## blue bronze K3Mo10O30
r2SCAN+rVV10 results
bulk modulus: 59 GPa

## Ba2O4Sb (No. 139)
r2SCAN+rVV10 results
bulk modulus: 110 GPa

## Ga4Hf4TaY (No. 6)
r²SCAN results
bulk modulus: 121 GPa

## B4Si2Zr3 (No. 71)
GGA-PBE results
bulk modulus: 180 GPa